| formula | symmetry | system | functional | result |
|---|---|---|---|---|
| Sr2TmNbO6 | Imm2, orthorhombic | O 1s level | hybrid DFT (HSE06) | core-level binding energy referenced to the VBM 526.38 eV |
| α-arsenic triselenide | - | Se 3d level, reference: 2H-NbSe2, in space group 194 | DFT (r2SCAN) | core-level binding energy referenced to the VBM 53.60 eV; binding energy shift ΔE_B 0.50 eV; initial-state contribution to the core-level shift 0.15 eV; core-level shift due to final-state effects 0.36 eV |